tetragonal TiZrBa$_2$O$_6$ (space group No. 123), at 16 GPa | DFT-PBE (remark: doubtful) | harmonic mean of the directional hole effective masses 1.256 m₀
tetragonal WZrO$_5$ (space group No. 107) | PET-OMat-S (machine-learned potential) | lowest q = 0 optical phonon frequency ν$_{opt}$ (minus sign if imaginary) -166.4 1/cm
klockmannite cupric selenide (space group No. 194) | r2SCAN+D4 | D(E) averaged from about 0.4 eV below to about 0.4 eV above E$_F$ 0.349 states/eV per atom
tetragonal Cd$_2$SeS (space group No. 115) | SCAN | calculated E$_g$ 1.2 eV
rhombohedral Al$_6$GaN$_7$ (space group No. 160), +0.5% biaxial strain in the (0001) plane | DFT-PBEsol | harmonic mean of the directional hole effective masses 0.730 m₀ | E$_{strained}$ − E$_{unstrained}$ 0.748 meV atom⁻¹ | mean in-plane normal stress in the tension-positive convention 2.385 GPa
rhombohedral RuZrN$_2$ (space group No. 166), +2.4% shear strain between [0001] and [1-100] | DFT-PBEsol | lowest q = 0 optical phonon frequency ν$_{opt}$ (minus sign if imaginary) 124.1 1/cm
orthorhombic Sb$_3$AlO$_4$S$_2$ (space group No. 38), at 8 GPa | PET-OMat-S (machine-learned potential) | atomic volume 15 A^3/atom
hexagonal Cu$_2$PBr (space group No. 187) | MACE-MPA-0 (machine-learned potential) (remark: doubtful: it includes the strain energy of another functional's geometry) | formation enthalpy 0.1 eV per atom
tetragonal HfAl$_2$PbO$_6$ (space group No. 123), at 6 GPa | DFT-PBE | electron effective mass 0.51 m₀
cubic TiTa$_3$C$_4$ (space group No. 221) | DFT-PBEsol | D(E) averaged from about 0.2 eV below to about 0.2 eV above E$_F$ 0.303 states/eV per atom
monoclinic InNa$_5$Se$_2$S$_2$ (space group No. 4) | DFT-PBE (remark: doubtful: it includes the strain energy of another functional's geometry) | formation enthalpy -1.0 eV per atom
hexagonal AlScBi$_2$O$_6$ (space group No. 187) | DFT-r2SCAN | calculated minimum direct energy gap 2.018 eV